Computed values

With optB88-vdW, we obtain for Al3Ge2 (aluminum germanide) [P4/mbm, no. 127] (remark: doubtful: it includes the strain energy of another functional's geometry) an energy of formation of 0.2 eV per atom.
Calculations on CdVO3 [Cmcm] with vdW-DF (remark: doubtful: the gap is so narrow that the bands may be inverted) yield a hole mass (harmonic mean over directions) of 7.779 m_e.
With DFT (PBE), we obtain for ε-TiH2 [I4/mmm] a resistivity times mean free path, ρλ (in the basal plane) of 15.63 10⁻¹⁶ Ω m² and a resistivity times mean free path, ρλ (along c) of 13.90 10⁻¹⁶ Ω m².
With DFT (PBE), we obtain for CdMnO2 (cadmium manganese oxide) [R-3m, no. 166] (remark: not the ground state; doubtful) a density of states within about 0.2 eV of the Fermi level of 0.162 states/eV per atom and a spin polarisation near the Fermi level of 84.33 %.
With r2SCAN meta-GGA, we obtain for ordered BaCl0.4Br1.6 [P4/n, no. 85] a volume of 36 Å³ per atom.
Calculations on K4AlTaCl12 (potassium aluminum tantalum chloride) [R-3m, no. 166] (+0.8% (10-10) biaxial strain) with HSE06@PBE yield a theoretical band gap of 2.9 eV.
With PET-OMat-S (machine-learned potential), we obtain for InV2CoH6 (indium vanadium cobalt hydride) [Amm2, no. 38] an energy of formation of 0.1 eV per atom.
With revPBE, we obtain for SrCaFe2O6 [P4/mmm] (remark: doubtful) a density of states within about 0.2 eV of the Fermi level of 0.202 states/eV per atom and a spin polarisation near the Fermi level of -23.70 %.
With SevenNet-l3i5 (machine-learned potential), we obtain for ordered Hf0.4Zr0.6O2 [I4/mmm, no. 139] (+2.25% biaxial strain in (001), no Poisson relaxation) an energy relative to the unstrained cell of 21.43 meV/atom and a mean in-plane stress, positive in tension of 13.29 GPa.
With DFT (PBEsol), we obtain for W2MoS9 (tungsten molybdenum sulfide) [Cmmm, no. 65] a volume of 27 Å³ per atom.
Calculations on ScGa4Al3N8 (scandium gallium aluminum nitride) [Pm, no. 6] with PET-OMAD-S+D3(BJ) (machine-learned potential) yield a volume of 11 Å³ per atom.
Calculations on PbSrTi2O6 (lead strontium titanium oxide) [P4mm, no. 99] (-1.5% [110] uniaxial strain) with PET-OMAD-S+D3(BJ) (machine-learned potential) yield an energy relative to the unstrained cell of 2.111 meV/atom and a uniaxial stress, positive in tension of -3.899 GPa.